Relaxed structures from a DFT study of Ni on Sn's site in Zn2SnO4 (P4122)

They can include metastable forms and reference structures, such as a clean host or a free molecule. Learned potentials proposed many of the starting structures, and made any amorphous part.

A periodic cell (NiO64Sn15Zn32, charge +2), relaxed in DD-RSH-CAM with forces of up to 0.13 eV/Å left:
112
Lattice="6.133 6.133 -8.6148 6.133 -6.133 -8.6148 -6.133 6.133 -8.6148" pbc="T T T"
Zn 4.748 6.136 -23.715
O 4.527 3.201 -21.628
O 4.556 6.043 -21.615
Zn 6.132 4.751 -21.53
O 7.732 3.198 -21.434
Zn 4.585 7.654 -20.482
O 2.935 4.563 -19.489
Sn 7.59 3.072 -19.395
O 6.237 4.561 -19.449
O 6.208 1.586 -19.274
O 9.067 1.601 -19.275
O 2.938 7.746 -19.28
O 2.924 1.631 -19.122
Zn 4.603 4.601 -18.335
O 7.662 0.141 -17.266
O 1.54 2.924 -17.305
O 7.749 2.972 -17.336
O 1.565 6.2 -17.291
O 1.598 9.011 -17.337
O 10.734 0.141 -17.196
Sn 9.198 1.453 -17.232
Zn 6.222 1.628 -17.195
Ni 3.065 1.764 -17.231
O 4.59 2.924 -17.157
O 4.564 6.199 -17.171
Sn 3.066 7.524 -17.23
Zn 1.526 4.602 -16.127
Zn 1.572 10.345 -15.929
O 3.207 1.631 -15.339
O -0.077 1.586 -15.188
O 5.994 1.566 -15.171
O 9.329 1.601 -15.188
O 3.192 7.745 -15.181
O 5.982 -1.516 -15.074
Sn -1.459 3.072 -15.067
Sn 4.66 3.107 -15.102
Zn 4.749 6.148 -15.065
Zn -1.398 6.151 -15.073
O -0.084 7.732 -15.12
Sn -1.471 9.196 -15.064
O 9.328 -1.585 -14.98
O -0.107 4.561 -15.013
O 3.194 4.564 -14.974
O 6.044 4.556 -15.042
O -0.087 10.675 -15.025
O 3.218 -1.604 -14.918
Zn 4.703 0.067 -14.913
Zn 7.673 1.54 -14.007
Zn 1.543 1.557 -14.033
Zn 1.545 7.653 -13.98
O 4.534 3.197 -13.05
O 4.57 -2.927 -13.008
O -1.602 3.198 -13.027
O 4.567 6.037 -12.963
Sn 3.074 -1.459 -12.882
Zn 6.133 -1.416 -12.906
Sn 9.198 -1.442 -12.931
O 1.596 -0.082 -12.899
O 4.547 -0.078 -12.931
O 7.696 -0.096 -12.885
Sn 3.066 4.689 -12.917
Zn 6.13 4.716 -12.941
Zn -0.001 4.751 -12.932
O -1.599 6.05 -12.948
O 7.73 -2.935 -12.795
O 1.603 3.201 -12.835
O 7.693 3.206 -12.84
O 1.575 6.043 -12.846
Zn 4.574 1.576 -11.823
Zn -1.543 7.69 -11.816
Zn 4.59 7.674 -11.841
O 2.926 -1.585 -10.859
O -3.221 4.529 -10.929
O 2.935 4.549 -10.868
O 6.219 -1.577 -10.805
Zn 1.395 0.018 -10.774
Zn 7.513 0.015 -10.783
Sn 1.468 3.064 -10.785
Sn 7.573 3.069 -10.78
O 0.084 4.543 -10.822
O 6.28 4.617 -10.773
O 6.268 -4.567 -10.676
Sn 7.602 -3.027 -10.744
O 0.081 1.599 -10.727
O 2.929 1.597 -10.664
O 6.218 1.596 -10.723
Zn 1.382 6.136 -10.746
Zn -1.575 4.212 -9.918
Zn 4.573 -1.5 -9.686
Zn 4.601 4.605 -9.683
Zn 6.042 -4.505 -8.652
O 1.582 0.115 -8.674
O 1.588 2.952 -8.73
O -2.426 5.887 -8.677
O 4.548 0.114 -8.559
Zn 0.004 1.391 -8.617
Zn 6.125 1.392 -8.615
Sn 3.066 1.477 -8.615
O -3.713 5.887 -8.555
O 4.514 -3.161 -8.511
O -1.6 2.878 -8.511
O 4.542 2.953 -8.504
Zn 1.558 -1.499 -7.546
Zn 1.529 4.604 -7.55
O 3.2 1.597 -6.566
O -0.087 1.596 -6.509
Sn -1.443 3.068 -6.453
O 3.204 -1.585 -6.372
Zn 1.555 1.577 -5.409
Sn 3.055 -1.459 -4.349
O 1.582 -0.078 -4.3
Zn 1.426 0.066 -2.318

A periodic cell (NiO64Sn15Zn32, charge +1, net moment 1 μB), relaxed in DD-RSH-CAM with forces of up to 0.15 eV/Å left:
112
Lattice="6.133 6.133 -8.6148 6.133 -6.133 -8.6148 -6.133 6.133 -8.6148" pbc="T T T"
Zn 4.734 6.129 -23.704
O 4.528 3.183 -21.625
O 4.551 6.032 -21.595
Zn 6.128 4.736 -21.527
O 7.734 3.197 -21.438
Zn 4.585 7.66 -20.468
O 2.941 4.538 -19.482
Sn 7.591 3.059 -19.392
O 6.228 4.544 -19.432
O 6.229 1.577 -19.325
O 9.072 1.59 -19.283
O 2.928 7.747 -19.281
O 2.922 1.527 -19.103
Zn 4.582 4.575 -18.32
O 7.696 0.1 -17.284
O 7.715 2.93 -17.339
O 1.527 2.95 -17.304
O 1.57 6.229 -17.288
O 1.607 9.069 -17.328
O 10.717 0.121 -17.188
Sn 9.192 1.444 -17.234
Zn 6.14 1.476 -17.247
Ni 3.055 1.604 -17.187
O 4.478 2.86 -17.164
O 4.556 6.205 -17.187
Sn 3.07 7.559 -17.234
O 1.775 0.173 -17.054
Zn 1.524 4.583 -16.158
Zn 1.57 10.564 -16.037
O 3.201 1.573 -15.305
O -0.091 1.576 -15.151
O 6.009 1.565 -15.163
O 9.324 1.591 -15.184
O 3.205 7.733 -15.186
Sn -1.464 3.066 -15.072
Sn 4.654 3.065 -15.112
O 6.028 4.534 -15.068
Zn -1.401 6.138 -15.074
Zn 4.742 6.134 -15.084
O -0.088 7.716 -15.122
Sn -1.461 9.19 -15.065
O 3.217 -1.595 -14.954
O 9.329 -1.601 -14.971
Zn 4.686 0.031 -15.006
O 3.196 4.537 -14.984
O -0.109 4.554 -15.013
O -0.092 10.679 -15.021
Zn 1.541 1.543 -14.025
Zn 7.662 1.533 -14.01
Zn 1.55 7.664 -13.996
O 4.54 3.183 -13.058
O 4.558 -2.933 -13.028
O 4.548 -0.088 -12.961
O -1.606 3.191 -13.025
Zn 6.131 4.705 -12.955
O -1.596 6.044 -12.952
O 4.57 6.028 -12.98
Sn 3.073 -1.461 -12.906
Sn 9.196 -1.458 -12.92
Zn 6.132 -1.42 -12.906
O 1.588 -0.096 -12.893
O 7.703 -0.103 -12.876
Zn 0.004 4.742 -12.936
Sn 3.072 4.676 -12.933
O 1.588 6.035 -12.871
O 7.745 -2.958 -12.774
O 1.612 3.185 -12.841
O 7.708 3.208 -12.822
Zn 4.584 1.555 -11.838
Zn -1.56 7.664 -11.793
O 2.93 -1.596 -10.87
O 0.106 4.53 -10.851
O 2.945 4.533 -10.884
O -3.223 4.569 -10.877
O 6.227 -1.58 -10.813
Zn 1.398 -0.003 -10.771
Zn 7.511 0.013 -10.776
Sn 1.471 3.051 -10.79
Sn 7.577 3.083 -10.766
O 6.267 4.614 -10.787
Zn 1.398 6.124 -10.769
O 6.25 -4.562 -10.707
Sn 7.61 -3.05 -10.706
O 0.093 1.576 -10.731
O 2.938 1.584 -10.669
O 6.22 1.604 -10.717
Zn -1.541 4.435 -9.805
Zn 4.586 -1.528 -9.691
Zn 4.596 4.602 -9.686
O 1.585 0.096 -8.671
O 1.594 2.935 -8.734
Zn 6.102 -4.585 -8.637
O 4.553 0.1 -8.564
Zn 0.004 1.387 -8.626
Zn 6.128 1.399 -8.61
Sn 3.068 1.461 -8.62
O -1.525 6.098 -8.63
O 4.516 -3.184 -8.51
O -1.594 2.906 -8.526
O 4.544 2.943 -8.506
Zn 1.552 -1.537 -7.553
Zn 1.543 4.588 -7.551
O 3.201 1.59 -6.569
O -0.087 1.585 -6.519
Sn -1.441 3.068 -6.471
O 3.195 -1.596 -6.364
O -0.119 4.585 -6.444
Zn 1.552 1.569 -5.406
Sn 3.065 -1.462 -4.327
O 1.579 -0.093 -4.31
Zn -1.537 1.538 -3.237
Zn 1.416 0.07 -2.316

A periodic cell (NiO64Sn15Zn32, charge +1, net moment 5 μB), relaxed in DD-RSH-CAM with forces of up to 0.10 eV/Å left:
112
Lattice="6.133 6.133 -8.6148 6.133 -6.133 -8.6148 -6.133 6.133 -8.6148" pbc="T T T"
Zn 4.739 6.126 -23.7
O 4.525 3.184 -21.629
O 4.552 6.033 -21.593
Zn 6.13 4.737 -21.523
O 7.734 3.19 -21.435
Zn 4.587 7.661 -20.467
O 2.944 4.528 -19.482
Sn 7.583 3.055 -19.39
O 6.228 4.544 -19.433
O 6.206 1.564 -19.307
O 9.062 1.586 -19.279
O 2.93 7.745 -19.278
O 2.891 1.527 -19.187
Zn 4.592 4.569 -18.301
O 7.694 0.108 -17.277
O 1.604 2.906 -17.305
O 7.73 2.933 -17.337
O 1.576 6.223 -17.284
O 1.604 9.071 -17.328
O 10.71 0.105 -17.185
Sn 9.202 1.442 -17.231
Zn 6.168 1.504 -17.2
Ni 3.059 1.6 -17.24
O 4.531 2.884 -17.154
O 4.556 6.22 -17.182
Sn 3.067 7.571 -17.232
O 1.686 0.136 -17.041
Zn 1.541 4.578 -16.159
Zn 1.556 10.569 -16.035
O 3.228 1.535 -15.277
O -0.072 1.566 -15.156
O 9.338 1.588 -15.183
O 3.204 7.746 -15.184
O 6.003 -1.525 -15.053
O 6.027 1.574 -15.136
Sn -1.445 3.056 -15.077
Sn 4.646 3.065 -15.115
O 6.027 4.537 -15.06
Zn -1.397 6.129 -15.082
Zn 4.745 6.134 -15.082
O -0.089 7.711 -15.124
Sn -1.461 9.187 -15.066
O 3.228 -1.564 -14.963
O 9.327 -1.602 -14.968
O -0.095 4.547 -15.027
O 3.189 4.535 -14.98
O -0.096 10.673 -15.008
Zn 4.717 0.068 -14.915
Zn 1.58 1.534 -14.033
Zn 7.682 1.537 -13.999
Zn 1.547 7.662 -13.996
O 4.541 3.188 -13.051
O 4.553 -2.933 -13.027
O -1.598 3.188 -13.031
Zn 6.127 4.696 -12.964
O -1.59 6.035 -12.963
O 4.565 6.032 -12.979
Sn 3.069 -1.464 -12.897
Sn 9.198 -1.457 -12.919
Zn 6.139 -1.427 -12.894
O 1.591 -0.098 -12.885
O 4.559 -0.099 -12.912
O 7.704 -0.102 -12.869
Zn 0.005 4.739 -12.939
Sn 3.07 4.674 -12.929
O 1.583 6.034 -12.87
O 7.727 -2.947 -12.796
O 1.608 3.185 -12.833
O 7.714 3.204 -12.822
Zn 4.584 1.566 -11.824
Zn -1.579 7.664 -11.813
Zn 4.582 7.669 -11.849
O 2.929 -1.605 -10.862
O 2.941 4.533 -10.879
O -3.225 4.564 -10.893
O 6.237 -1.591 -10.795
Zn 1.398 -0.005 -10.767
Zn 7.519 0.007 -10.77
Sn 1.464 3.055 -10.783
Sn 7.579 3.082 -10.764
O 0.095 4.54 -10.84
O 6.265 4.611 -10.795
Zn 1.396 6.124 -10.761
O 6.238 -4.563 -10.706
Sn 7.609 -3.065 -10.73
O 0.091 1.578 -10.726
O 2.932 1.588 -10.666
O 6.224 1.6 -10.712
Zn -1.558 4.439 -9.81
Zn 4.585 -1.536 -9.686
Zn 4.597 4.594 -9.688
O -1.664 6.254 -8.79
O 1.582 0.097 -8.667
O 1.591 2.938 -8.728
Zn 6.103 -4.633 -8.642
O 4.551 0.098 -8.567
Zn 0.004 1.393 -8.626
Zn 6.128 1.395 -8.61
Sn 3.067 1.46 -8.62
O 4.537 -3.2 -8.514
O -1.602 2.934 -8.521
O 4.543 2.938 -8.505
Zn 1.549 -1.537 -7.548
Zn 1.537 4.596 -7.547
O 3.202 1.587 -6.571
O -0.093 1.596 -6.523
Sn -1.445 3.082 -6.47
O 3.206 -1.606 -6.375
Zn 1.55 1.567 -5.415
Sn 3.069 -1.467 -4.34
O 1.575 -0.103 -4.334
Zn 1.41 0.069 -2.342

A periodic cell (NiO64Sn15Zn32), relaxed in DD-RSH-CAM with forces of up to 0.12 eV/Å left:
112
Lattice="6.133 6.133 -8.6148 6.133 -6.133 -8.6148 -6.133 6.133 -8.6148" pbc="T T T"
Zn 4.722 6.129 -23.691
O 4.545 3.191 -21.636
O 4.552 6.032 -21.586
Sn 3.068 4.667 -21.534
Zn 6.139 4.737 -21.542
O 7.736 3.202 -21.433
Zn 4.58 7.676 -20.463
O 2.942 4.535 -19.485
Sn 7.598 3.065 -19.383
O 6.229 4.548 -19.426
O 6.242 1.575 -19.341
O 9.082 1.594 -19.283
Sn 1.503 3.039 -19.332
O 2.923 7.725 -19.28
O 2.981 1.57 -19.105
Zn 4.572 4.559 -18.307
O 7.694 0.099 -17.283
Zn 6.069 1.399 -17.266
O 1.71 2.847 -17.292
O 7.723 2.932 -17.34
O 1.584 6.223 -17.274
O 1.603 9.085 -17.336
O 10.704 0.1 -17.182
O 1.739 0.22 -17.25
O 4.395 0.221 -17.214
Zn 0.065 1.396 -17.198
Sn 9.198 1.449 -17.235
Ni 3.067 1.509 -17.232
O 4.424 2.847 -17.172
O 4.552 6.221 -17.191
Zn 0.002 7.527 -17.228
Sn 3.069 7.593 -17.23
Zn 1.563 4.559 -16.158
Zn 7.67 4.582 -16.163
O 3.152 1.571 -15.359
O 6.007 1.567 -15.154
O 9.32 1.594 -15.185
O 3.209 7.724 -15.18
Zn 4.662 0.007 -15.138
O -0.11 1.575 -15.124
Sn 4.631 3.039 -15.132
Sn -1.464 3.068 -15.078
O 6.009 4.524 -15.065
Zn -1.399 6.135 -15.075
Zn 4.733 6.124 -15.084
O -0.087 7.709 -15.125
Sn -1.44 9.202 -15.076
O 3.211 -1.599 -14.969
O 9.335 -1.601 -14.97
O -0.094 4.549 -15.038
O 3.193 4.535 -14.979
O -0.076 10.697 -15.047
Zn 1.552 1.538 -14.058
Zn 7.644 1.537 -14.017
Zn 1.552 7.677 -13.999
O 4.51 3.168 -13.069
O 4.558 -2.931 -13.027
O 4.552 -0.09 -12.987
O -1.602 3.201 -13.03
O -1.587 6.044 -12.956
O 4.562 6.025 -12.971
Sn 3.074 -1.453 -12.922
Zn 6.131 -1.405 -12.917
O 1.588 -0.089 -12.894
O 7.706 -0.108 -12.879
Zn -0.006 4.735 -12.923
Sn 3.067 4.669 -12.93
Zn 6.136 4.727 -12.93
O 1.581 6.032 -12.878
O 7.757 -2.966 -12.78
O 1.588 3.192 -12.827
O 7.709 3.201 -12.824
Zn 4.578 1.541 -11.853
Zn -1.552 7.67 -11.792
O 2.94 -1.591 -10.876
O -3.209 4.535 -10.881
O 2.931 4.531 -10.88
O 6.257 -1.61 -10.783
Zn 1.4 0.002 -10.774
Zn 7.534 -0.01 -10.766
Sn 1.441 3.067 -10.772
Sn 7.576 3.064 -10.772
O 0.079 4.563 -10.802
O 6.241 4.571 -10.798
Zn 1.41 6.13 -10.772
O 6.26 -4.566 -10.695
O 0.088 1.575 -10.724
O 2.926 1.595 -10.667
O 6.221 1.573 -10.722
Zn 4.595 -1.552 -9.685
Zn -1.594 4.649 -9.685
Zn 4.589 4.589 -9.689
O 1.578 0.094 -8.665
O 1.593 2.933 -8.723
O 4.554 0.094 -8.569
Zn -0.002 1.395 -8.621
Sn 3.066 1.455 -8.618
O 4.542 -3.202 -8.507
O 4.54 2.933 -8.51
O -1.601 2.954 -8.515
Zn -4.537 4.648 -7.55
Zn 1.543 4.589 -7.545
O 3.209 1.595 -6.569
O -0.086 1.573 -6.511
Sn -1.443 3.061 -6.466
O 3.193 -1.591 -6.359
O -0.109 4.57 -6.436
Zn 1.558 1.541 -5.381
Sn 3.06 -1.455 -4.313
O 1.583 -0.09 -4.248
Zn -1.508 1.537 -3.219
Zn 1.473 0.006 -2.097

A periodic cell (NiO64Sn15Zn32), relaxed in DD-RSH-CAM with forces of up to 0.17 eV/Å left:
112
Lattice="6.133 6.133 -8.6148 6.133 -6.133 -8.6148 -6.133 6.133 -8.6148" pbc="T T T"
Zn 4.739 6.132 -23.695
O 4.519 3.19 -21.631
O 4.545 6.037 -21.59
Zn 6.122 4.738 -21.52
O 7.729 3.188 -21.432
Zn 4.586 7.664 -20.468
O 2.945 4.544 -19.481
Sn 7.576 3.053 -19.386
O 6.229 4.551 -19.439
O 2.88 1.53 -19.293
O 6.212 1.566 -19.341
O 9.064 1.586 -19.282
O 2.934 7.747 -19.275
Zn 4.595 4.552 -18.285
O 7.695 0.111 -17.285
O 1.536 2.928 -17.319
O 7.734 2.935 -17.337
O 1.571 6.229 -17.282
O 1.605 9.066 -17.328
O 10.705 0.11 -17.18
Sn 9.2 1.449 -17.231
Ni 3.066 1.542 -17.231
Zn 6.122 1.481 -17.221
O 4.563 6.228 -17.182
Sn 3.068 7.567 -17.231
O 1.57 0.067 -17.055
O 4.597 2.928 -17.146
Zn 1.539 4.553 -16.18
Zn 7.669 4.583 -16.162
Zn 1.544 10.581 -16.039
O 3.253 1.532 -15.17
O 9.336 1.585 -15.181
O 3.199 7.747 -15.187
O 5.983 -1.512 -15.065
O -0.078 1.567 -15.123
O 6.037 1.568 -15.13
Sn -1.442 3.053 -15.078
Sn 4.642 3.057 -15.136
Zn -1.394 6.125 -15.086
Zn 4.747 6.132 -15.083
O -0.094 7.716 -15.125
Sn -1.471 9.192 -15.061
O 9.316 -1.596 -14.971
O 3.189 4.544 -14.984
O 6.029 4.543 -15.045
O -0.095 4.551 -15.025
O -0.106 10.669 -14.995
O 3.211 -1.576 -14.95
Zn 4.689 0.091 -14.89
Zn 1.604 1.534 -14.035
Zn 7.677 1.534 -14.007
Zn 1.546 7.665 -13.996
O 4.549 -2.935 -13.029
O -1.596 3.187 -13.032
O 4.554 3.206 -13.046
Zn 6.13 4.695 -12.965
O -1.587 6.03 -12.979
O 4.566 6.039 -12.982
Sn 3.065 -1.47 -12.89
Sn 9.19 -1.456 -12.916
Zn 6.137 -1.438 -12.884
O 1.588 -0.103 -12.871
O 4.558 -0.11 -12.886
O 7.702 -0.096 -12.867
Zn 0.012 4.738 -12.944
Sn 3.078 4.678 -12.935
O 1.589 6.037 -12.873
O 7.713 -2.928 -12.803
O 1.615 3.191 -12.83
O 7.717 3.197 -12.822
Zn 4.59 1.575 -11.836
Zn -1.604 7.666 -11.814
Zn 4.589 7.668 -11.843
O 2.927 -1.611 -10.856
O 0.11 4.535 -10.855
O 2.949 4.536 -10.88
O -3.209 4.558 -10.899
O 6.238 -1.59 -10.803
Zn 1.395 -0.008 -10.763
Zn 7.519 -0.001 -10.766
Sn 1.473 3.055 -10.784
Sn 7.589 3.088 -10.766
O 6.282 4.621 -10.785
Zn 1.395 6.132 -10.768
O 6.229 -4.565 -10.719
Sn 7.625 -3.076 -10.714
O 0.093 1.582 -10.725
O 2.941 1.591 -10.666
O 6.227 1.608 -10.712
Zn -1.541 4.447 -9.81
Zn 4.597 -1.549 -9.687
Zn 4.605 4.609 -9.689
O -1.565 6.195 -8.79
O 1.58 0.097 -8.667
O 1.591 2.943 -8.727
Zn 6.144 -4.651 -8.629
O 4.552 0.099 -8.568
Zn 0.005 1.399 -8.623
Zn 6.129 1.399 -8.612
Sn 3.064 1.46 -8.62
O 4.533 -3.197 -8.512
O -1.603 2.933 -8.523
O 4.542 2.942 -8.504
Zn 1.527 4.61 -7.545
O 3.196 1.592 -6.573
O -0.092 1.607 -6.522
Sn -1.455 3.086 -6.471
O 3.207 -1.611 -6.378
Zn 1.546 1.576 -5.401
O 1.575 -0.109 -4.35
Sn 3.068 -1.47 -4.343
Zn 1.443 0.091 -2.347

A periodic cell (NiO64Sn15Zn32, charge -1, net moment 1 μB), relaxed in DD-RSH-CAM:
112
Lattice="6.133 6.133 -8.6148 6.133 -6.133 -8.6148 -6.133 6.133 -8.6148" pbc="T T T"
Zn 4.745 6.137 -23.699
O 4.553 3.213 -21.658
O 4.553 6.043 -21.594
Zn 6.132 4.734 -21.54
O 7.727 3.199 -21.429
Zn 4.583 7.679 -20.466
O 2.945 4.552 -19.497
O 2.918 1.571 -19.352
Sn 7.578 3.063 -19.379
O 6.219 4.548 -19.422
O 6.222 1.579 -19.348
O 9.064 1.59 -19.28
O 2.931 7.727 -19.284
Zn 4.567 4.532 -18.285
O 1.687 0.141 -17.277
O 7.694 0.105 -17.281
Zn 6.048 1.404 -17.254
O 1.642 2.877 -17.324
O 7.727 2.934 -17.337
O 1.585 6.22 -17.277
O 1.601 9.076 -17.337
O 4.445 0.141 -17.188
O 10.704 0.105 -17.184
Zn 0.083 1.405 -17.211
Ni 3.066 1.482 -17.232
Sn 9.199 1.451 -17.232
O 4.547 6.22 -17.188
Sn 3.066 7.587 -17.232
O 4.489 2.877 -17.141
Zn 1.565 4.532 -16.18
Zn 7.656 4.575 -16.154
O 9.333 1.59 -15.184
O 3.201 7.726 -15.181
Zn 4.631 0.034 -15.107
O -0.09 1.579 -15.117
O 3.213 1.571 -15.113
O 6.03 1.571 -15.139
Sn 4.626 3.029 -15.104
Sn -1.447 3.063 -15.086
Zn -1.386 6.133 -15.084
Zn 4.733 6.118 -15.083
O -0.086 7.718 -15.135
Sn -1.44 9.21 -15.09
O -0.076 10.694 -15.051
O 3.195 -1.602 -14.954
O 9.336 -1.586 -14.985
O -0.088 4.548 -15.043
O 6.007 4.526 -15.05
O 3.187 4.551 -14.968
Zn 1.586 1.543 -14.025
Zn 7.652 1.541 -14.021
Zn 1.549 7.679 -13.999
O 4.542 -2.939 -13.023
O -1.595 3.199 -13.036
O 4.544 3.216 -13.021
O -1.577 6.033 -12.99
O 4.549 6.044 -12.971
Sn 3.071 -1.454 -12.907
Sn 9.198 -1.453 -12.93
Zn 6.137 -1.399 -12.922
O 1.577 -0.1 -12.86
O 4.557 -0.106 -12.937
O 7.716 -0.089 -12.879
Zn 0 4.735 -12.925
Sn 3.066 4.681 -12.92
Zn 6.128 4.734 -12.928
O 1.579 6.043 -12.87
O 7.721 -2.917 -12.829
O 1.579 3.213 -12.806
O 7.722 3.195 -12.826
Zn 4.582 1.555 -11.858
Zn -1.588 7.676 -11.825
O 2.933 -1.6 -10.862
O -3.196 4.531 -10.897
O 2.929 4.547 -10.865
O 6.258 -1.607 -10.801
Zn 1.385 0 -10.766
Zn 7.532 -0.015 -10.767
Sn 1.439 3.077 -10.76
Sn 7.582 3.07 -10.774
O 0.075 4.561 -10.8
O 6.252 4.575 -10.807
Zn 1.387 6.137 -10.766
O 6.235 -4.562 -10.711
Sn 7.639 -3.104 -10.747
O 0.085 1.585 -10.716
O 2.924 1.601 -10.664
O 6.225 1.581 -10.723
Zn 4.609 -1.558 -9.696
Zn -1.59 4.636 -9.683
Zn 4.605 4.605 -9.699
O 1.579 0.095 -8.661
O 1.59 2.937 -8.713
O 4.553 0.095 -8.575
Zn -0.007 1.393 -8.614
Zn 6.139 1.394 -8.622
Sn 3.066 1.456 -8.617
O 4.538 -3.199 -8.513
O -1.601 2.943 -8.512
O 4.543 2.937 -8.523
Zn -4.544 4.636 -7.553
Zn 1.527 4.604 -7.536
O 3.208 1.601 -6.571
O -0.094 1.581 -6.513
Sn -1.451 3.07 -6.461
O 3.199 -1.6 -6.374
O -0.12 4.575 -6.429
Zn 1.55 1.555 -5.377
Sn 3.062 -1.454 -4.329
O 1.575 -0.106 -4.299
Zn -1.52 1.541 -3.214
Zn 1.501 0.035 -2.13

A periodic cell (NiO64Sn15Zn32, charge -1, net moment 3 μB), relaxed in DD-RSH-CAM with forces of up to 0.15 eV/Å left:
112
Lattice="6.133 6.133 -8.6148 6.133 -6.133 -8.6148 -6.133 6.133 -8.6148" pbc="T T T"
Zn 4.737 6.135 -23.695
O 4.542 3.202 -21.643
O 4.552 6.04 -21.588
Zn 6.134 4.736 -21.541
O 7.726 3.203 -21.433
Zn 4.583 7.681 -20.465
O 2.944 4.55 -19.491
O 6.231 1.58 -19.352
Sn 7.589 3.066 -19.382
O 6.227 4.552 -19.431
O 9.07 1.591 -19.282
O 2.93 7.723 -19.283
O 2.932 1.571 -19.246
Zn 4.579 4.546 -18.285
O 1.649 0.136 -17.267
O 7.703 0.099 -17.286
Zn 6.057 1.397 -17.259
O 1.621 2.913 -17.321
O 7.729 2.938 -17.341
O 1.582 6.227 -17.279
O 1.593 9.072 -17.341
O 4.483 0.136 -17.198
O 10.695 0.099 -17.179
Zn 0.075 1.397 -17.206
Ni 3.066 1.47 -17.233
Sn 9.198 1.457 -17.233
O 4.55 6.227 -17.186
Sn 3.066 7.591 -17.232
O 4.511 2.913 -17.143
Zn 1.553 4.546 -16.18
Zn 7.662 4.577 -16.154
O 3.199 1.571 -15.219
O 9.328 1.591 -15.184
O 3.202 7.722 -15.182
Zn 4.656 0.018 -15.138
O -0.099 1.58 -15.113
O 6.031 1.574 -15.139
Sn 4.639 3.041 -15.121
Sn -1.457 3.066 -15.082
Zn -1.394 6.134 -15.076
Zn 4.735 6.121 -15.082
O -0.092 7.714 -15.127
Sn -1.447 9.204 -15.078
O 3.196 -1.606 -14.966
O 9.331 -1.595 -14.974
O 3.188 4.55 -14.973
O 6.019 4.537 -15.041
O -0.095 4.553 -15.034
O -0.087 10.691 -15.039
Zn 1.585 1.54 -14.05
Zn 7.652 1.543 -14.019
Zn 1.549 7.681 -13.999
O 4.542 -2.939 -13.026
O 4.553 -0.097 -12.965
O -1.595 3.203 -13.032
O 4.531 3.198 -13.043
O -1.586 6.041 -12.972
O 4.552 6.042 -12.972
Sn 3.073 -1.454 -12.921
Sn 9.196 -1.454 -12.921
Zn 6.135 -1.401 -12.924
O 1.584 -0.092 -12.878
O 7.713 -0.091 -12.879
Zn -0.002 4.736 -12.924
Sn 3.069 4.679 -12.928
Zn 6.13 4.732 -12.926
O 1.58 6.039 -12.877
O 7.734 -2.934 -12.807
O 1.59 3.202 -12.822
O 7.722 3.194 -12.825
Zn 4.586 1.55 -11.863
Zn -1.586 7.673 -11.8
O 2.937 -1.592 -10.873
O -3.197 4.528 -10.883
O 2.934 4.538 -10.875
O 6.246 -1.596 -10.809
Zn 1.393 0.001 -10.774
Zn 7.53 -0.012 -10.768
Sn 1.446 3.071 -10.772
Sn 7.586 3.068 -10.778
O 0.086 4.558 -10.811
O 6.239 4.563 -10.814
Zn 1.395 6.135 -10.769
O 6.234 -4.56 -10.711
Sn 7.625 -3.092 -10.729
O 0.091 1.581 -10.723
O 2.929 1.598 -10.667
O 6.225 1.58 -10.724
Zn 4.603 -1.556 -9.696
Zn -1.569 4.644 -9.67
Zn 4.599 4.6 -9.695
O 1.579 0.094 -8.664
O 1.593 2.935 -8.721
O 4.552 0.094 -8.571
Zn -0.004 1.397 -8.617
Zn 6.136 1.397 -8.618
Sn 3.066 1.454 -8.618
O 4.535 -3.196 -8.509
O -1.594 2.939 -8.509
O 4.539 2.935 -8.514
Zn -4.564 4.644 -7.565
Zn 1.532 4.6 -7.54
O 3.203 1.598 -6.568
O -0.093 1.58 -6.511
Sn -1.453 3.067 -6.458
O 3.195 -1.592 -6.361
O -0.107 4.563 -6.421
Zn 1.545 1.55 -5.372
Sn 3.058 -1.454 -4.313
O 1.579 -0.097 -4.27
Zn -1.52 1.543 -3.217
Zn 1.476 0.018 -2.098
